Calculated properties

Tl₂TeS₄ (C2/m) was studied in rev-vdW-DF2, where its calculated minimum vertical band gap equals 0.799 eV.
KCaTa₂O₆ (Fm-3m) was studied in MACE-MPA-0 (machine-learned potential), where its lowest zone-center optical phonon frequency (negative if imaginary) equals -140.2 cm-1.